r2SCAN+rVV10//rev-vdW-DF2 predicts that SiH₄* → SiH₃* + H* on Br-precovered, Si-terminated tetragonal MoSi₂(112) (6.5 Br/nm²) (slab area 1.24 × 10⁻¹⁴ cm² per cell) (remark: the same calculation in rev-vdW-DF2 missed its lab check on clean surfaces' barriers; the surface itself rearranges; the layer rearranges into a higher form than its reference, and a lower one may exist; the layer has a lower arrangement that the search missed) has a reverse barrier referenced to the products adsorbed separately of 0.60 eV.
RPBE//rev-vdW-DF2 gives N₂O* → N₂* + O* on Ir(111) precovered with 2.9 CH₂CHCH₂/nm² (slab area 1.03 × 10⁻¹⁴ cm² per cell) a reverse barrier referenced to the products adsorbed separately of 1.96 eV, an ETS relative to the gas-phase reactant of 0.31 eV and an ETS(covered) − ETS(clean), both relative to the gas phase of 0.01 eV.
rev-vdW-DF2 predicts that SiH₂Cl₂(ads) → SiH₂Cl(ads) + Cl(ads) on Si-terminated tetragonal WSi₂(112), CH₃-precovered at 4.8 nm⁻² (slab area 1.24 × 10⁻¹⁴ cm² per cell) (remark: this method missed its lab check on clean surfaces' barriers; the surface itself rearranges; the layer rearranges into a higher form than its reference, and a lower one may exist; the barrier may be too high, as the path starts above the reactants' lowest state) has a reverse barrier referenced to the products adsorbed separately of 1.16 eV.
rev-vdW-DF2 predicts that the elementary step *Si₂H₆ → 2 *SiH₃ on Mo(321) in the presence of 3.6 preadsorbed N(CH₃)₂ species per nm² (slab area 1.11 × 10⁻¹⁴ cm² per cell) (remark: this method missed its lab check on clean surfaces' barriers; an adsorbed state may be short-lived; the layer rearranges into a higher form than its reference, and a lower one may exist; getting through the layer probably has a higher barrier; only an estimate, as no saddle converged; the top lies below the separated reactants or products) has a reverse barrier referenced to the products adsorbed separately of 3.08 eV.
r2SCAN+rVV10//rev-vdW-DF2 predicts that the reaction HCl* + O* → OH* + Cl* on Al-terminated θ-CuAl2(001) precovered with 13.7 O per nm² (1.46 nm² cell) (remark: the same calculation in rev-vdW-DF2 missed its lab check on clean surfaces' barriers; the surface itself rearranges; the layer rearranges into a lower form than its reference; the layer has a lower arrangement that the search missed; the saddle has no imaginary mode on a rigid slab; the layer rearranges into a higher form than its reference, and a lower one may exist; may include a further rebuilding of the surface) has a reverse barrier referenced to the products adsorbed separately of 2.18 eV.
r2SCAN+rVV10//rev-vdW-DF2 predicts that the reaction cyclo[CH(O)CHCHCHCH]* → (Cp)* + O* on Rh(111) precovered with 9.9 O per nm² (slab area 1.01 × 10⁻¹⁴ cm² per cell) (remark: the same calculation in rev-vdW-DF2 missed its lab check on clean surfaces' barriers; the layer rearranges into a higher form than its reference, and a lower one may exist; the search may have missed a lower arrangement of the layer; the slab's lower magnetic state isn't used) has a reverse barrier referenced to the products adsorbed separately of 1.98 eV.